Computed values

Crystal & Space group & Case & Functional & Remark & Result \\
\hline
baddeleyite-type hafnium oxide & - & Ag_Hf, charge +2, spin 1/2, about C1 symmetry, nucleus: O with 1 Ag at 2.02 Å and 2 Hf at 2.16 to 2.22 Å, 2.63 Å from the atom with the most spin & HSE06 hybrid DFT & - & integrated p spin density inside the atomic PAW sphere 0.038 electrons \\
zinc-blende ZnS & - & Ti_Zn, N↑ − N↓ equivalent to 1 μB at q = +1 and 2 μB at q = 0 & r2SCAN meta-GGA & such barriers missed their lab check, and real ones can be far lower & Eb,n (classical, CC diagram, q = +1 before capture) 0.62 eV; Marcus electron-capture barrier, q = +1 0.58 eV; classical thermal barrier for hole capture from the 1D configuration-coordinate model, starting charge state 0 1.14 eV; Eb (Marcus), hole capture, q = 0 1.05 eV \\
bimolecular gas-phase exchange ZrF4 + SiH(CH3)3 → ZrHF3 + SiF(CH3)3 & - & - & PW6B95-D3(BJ)//ωB97X-D3(BJ) & not checked against measurements & enthalpy barrier at 298 K with respect to the free reactants on the singlet potential energy surface 73.6 kJ mol⁻¹ \\
polar orthorhombic Hf0.5Zr0.5O2 (space group Pca2_1) with 6.25% of the cations replaced by Mg and 6.25% by W & - & fully relaxed, single Hf14Zr14Mg2W2O64 SQS & DFT-LDA & not checked against measurements & bulk modulus (Voigt–Reuss–Hill average) 215 GPa; Hill shear modulus, GH 107 GPa \\
amorphous gallium-zinc oxide (1:2 Ga:Zn) & - & O atom (bonded to 4 Zn; 2.78 Å from the defect) at an O vacancy with one H 3.9 Å away (charge -1; as H on metal; the missing O was bonded to 1 Ga and 3 Zn; the metals nearest to the vacant site are Zn at 1.5 Å, Zn at 1.6 Å, Zn at 1.8 Å, Zn at 2.0 Å and Zn at 3.3 Å) & HSE06 on r²SCAN geometries & such values missed their lab check; a learned potential made the glass; metals trap two of the electrons, and in HSE06 such forms are almost never as stable as charge +1 & ¹⁷O quadrupolar coupling constant C_Q 3.22 MHz \\
ditungsten nitride & I4_1/amd, tetragonal & isolated [110] wire in vacuum, 0.55 nm in diameter,, wire stoichiometry W8N4, 12 atoms in the 1D unit cell & PBEsol on rescaled r²SCAN geometries & partly reconstructed from the ideal cut; functionals differ widely on its moments; its moments gain little, and may vanish with more k-points & N(EF) 0.614 states/(eV atom) \\
alpha-alumina & R-3c, rhombohedral & (C_Al–La_Al) defect complex, charge -2, spin 1/2, about C1 symmetry, nucleus: La with 10 O at 2.13 to 3.09 Å and 1 C at 2.78 Å, part of the defect, 2.78 Å from the atom with the most spin & r²SCAN on HSE06 geometries & - & integrated spin magnetization in the atom's Voronoi volume 0.009 electrons \\
alpha-quartz SiO2 & P3221 & Os on Si's site, charge +2, spin 1, about C2 symmetry, nucleus: Si with 4 O at 1.58 to 1.74 Å, 3.25 Å from the atom with the most spin, mean of 2 alike & DD-PBE0 on HSE06 geometries & the ground state is unsure; the isotropic part lacks core polarization & isotropic ²⁹Si hyperfine parameter A_iso -4.26 MHz; anisotropic ²⁹Si hyperfine constant b (A∥ = a + 2b) -0.99 MHz \\
outward diffusion of H at the ferromagnetic Ni(100) surface & - & 1.8 H atoms/nm², from its most stable site 2.15 to 4.3 Å deep to that up to 2.15 Å deep, no tunneling & r²SCAN+rVV10 + harmonic transition-state theory on rescaled rev-vdW-DF2 geometries and vibrations & the same calculation in rev-vdW-DF2 missed its lab check & log₁₀[k(200 °C)/s⁻¹] 7.3; log₁₀[k(300 °C)/s⁻¹] 8.3; log₁₀[k(400 °C)/s⁻¹] 9.0 \\
short-circuited W(110)/ZrO2(001)/W(110) capacitor with a polar Pca2_1 film & - & 8 cation planes thick, bcc W strained to fit the film, abrupt single-domain model, polarization counted from cubic fluorite, with 1 O added for each outermost cation at its top interface, polarized away from the top interface & r²SCAN+rVV10 & not checked against measurements & change in conduction band offset at the top electrode relative to the stoichiometric interface 0.34 eV \\
C-type scandium oxide & - & (H_i–H_i) defect complex, charge 0, C1 symmetry, atom: one of the defect's two H, with 1 H and 3 Sc as neighbours & r2SCAN meta-GGA & the structure may be metastable in r2SCAN & single-atom spring constant k_max along the stiffest direction with all other atoms clamped 36.8 eV/Å²; middle eigenvalue of the on-site force-constant matrix with all other atoms held fixed 1.49 eV/Å²; minimum principal value of the onsite force-constant tensor Φii (all other atoms clamped) 1.27 eV/Å²; harmonic zero-point energy difference (H minus D) 66 meV \\
reaction SiH3N(CH3)2* → N(CH3)2* + SiH3* on Si-terminated MnP-type RhSi(011) (axes b < a < c) precovered with 3.8 N(CH3)2 per nm² & - & simulation cell of 1.58 nm² in the surface plane & harmonic transition-state theory on rev-vdW-DF2 & this method missed its lab check on clean surfaces' barriers; an adsorbed state may be short-lived; it may split as it lands; the layer rearranges into a higher form than its reference, and a lower one may exist; only an estimate, as no saddle converged; may be too fast, as any rise to the separated fragments isn't counted & log10(kf/s⁻¹) at 200 °C 8.1; log10(kf/s⁻¹) at 300 °C 8.5; log10(kf/s⁻¹) at 400 °C 8.9 \\
silicon at the (001) twist boundary (Σ5) of fcc iridium & - & substitutional at Ir site, 1.35 solute atoms/nm² & PBEsol+SOC + Landauer transport & the same calculation in r2SCAN missed its lab check on pure metals' clean boundaries; may not be converged & added area-specific resistance vs. the undoped boundary 0.031 fΩ m²; areal resistance 0.643 fΩ m²; average probability of electron reflection 55.3 %; areal Landauer conductance 0.8600 ×10¹⁵ S/m² \\
Hf & P63/mmc & Be migration by the interstitial mechanism & r2SCAN meta-GGA & this method missed its lab check & E_saddle,max − E_sub 1.72 eV \\
amorphous indium-zinc oxide (1:2 In:Zn) & - & O atom (bonded to 2 In and 2 Zn; 2.93 Å from the defect) at an O vacancy (charge +2; the missing O was bonded to 1 In and 3 Zn; nearest metals Zn at 2.1 Å, Zn at 2.3 Å, In at 2.6 Å, Zn at 2.9 Å and Zn at 2.9 Å) & r2SCAN meta-GGA & not checked against measurements; a learned potential made the glass; without the cell's charged background, about 0.2 eV higher per unit of positive charge; with the core hole its sign may differ & O 1s BE shift (initial state only) vs. mean O BE of the defect-free film 0.63 eV; initial-state O 1s core-level shift (CLS) from the same atom's binding energy in the pristine structure 0.35 eV \\
CoSi2 & Fm-3m & randomly placed F atoms on Co sites, 12.1 per 100 lattice sites, or 36% of the Co sites & DFT (PBEsol) & the lattice partly rebuilt itself on relaxing; a cell changed shape, which a film might not allow & N(EF) 0.23 states/(eV atom) \\
H-Ge(111) surface with each top Ge atom singly terminated & - & etch step (*Ge)GeH(OH)2 + H2O(g) → *GeH + GeH(OH)3(g) (H2O breaking the last Ge-Ge back bond), periodic slab with a lateral area of 1.25 nm² & r²SCAN+rVV10 & this method missed its lab check on barriers & forward barrier from the adsorbed state 1.63 eV; TS energy relative to isolated reactants 1.16 eV; activation energy of the reverse reaction starting from the adsorbed products 1.11 eV \\
monoclinic zirconia & - & Mo_Zr, charge 0, spin 1, about C1 symmetry, nucleus: Zr with 7 O at 2.06 to 2.26 Å, 3.45 Å from the atom with the most spin & DD-PBE0 on HSE06 geometries & hardly checked against measurements for such a metal; the isotropic part is numerically unsure by about 3 MHz; the isotropic part lacks core polarization & isotropic ⁹¹Zr HFCC -4.66 MHz \\
reaction ZrCp2Cl2(g) + 2 SiH3CH3(g) → ZrSi2(s) + 2 CpH(g) + 2 CH4(g) + 2 HCl(g) & - & - & r²SCAN+rVV10//rev-vdW-DF2 & this method missed its lab check, putting depositions too far uphill & electronic energy of reaction 2.97 eV; free energy of reaction, ΔGr, at 200 °C and a partial pressure of 1 bar for each gas 1.24 eV; free energy of reaction, ΔGr, at 300 °C and a partial pressure of 1 bar for each gas 0.86 eV; free energy of reaction, ΔGr, at 400 °C and a partial pressure of 1 bar for each gas 0.49 eV \\
gaseous SiMe2(OiPr) & - & name: isopropoxodimethylsilicon & binary-encounter-Bethe (BEB) theory on G0W0 levels//ωB97X-D3(BJ) & this method missed its lab check & total electron ionization (EI) cross-section maximum 20.4 Å² \\
copper & Fm-3m, cubic & Ca_Cu & r2SCAN meta-GGA & - & q_Bader(Ca) 1.20 e; magnetic moment on the Ca atom 0 Bohr magnetons; V_rel 14.7 Å3; minimum Ca-Cu distance 2.67 angstrom \\
silicon & - & Bi_Si, charge 0, spin 1/2, about Td symmetry, nucleus: Si with 4 Si at 2.36 Å, 4.48 Å from the atom with the most spin, mean of 6 alike & r²SCAN on HSE06 geometries & the cell is far too small for this state; the isotropic part lacks core polarization & isotropic ²⁹Si hyperfine parameter A_iso -24.4 MHz; anisotropic ²⁹Si hyperfine constant b (A∥ = a + 2b) 0.12 MHz \\
SnF4(001) & - & reaction Sn(HCOO)4* → Sn vacancy + Sn(HCOO)4(g) at a top Sn atom (originally bonded to 6 F), 1.65 nm² cell & ωB97M-V//r²SCAN+rVV10 & not checked against measurements; a state may be metastable & desorption energy (E_des) of the etch product 3.99 eV \\
gallium nitride & - & (B_Ga–Va_N) defect complex, charge +3, Cs symmetry, local vibrational mode: the 6th highest of 9, mostly of atoms other than the defect's B, in a phonon gap & r2SCAN meta-GGA & its lab check passed, but had no case like this & vibrational frequency in the harmonic approximation 465 cm-1; harmonic wavenumber ν̃ after ¹¹B → ¹⁰B isotope substitution of the defect boron atom 465 cm-1 \\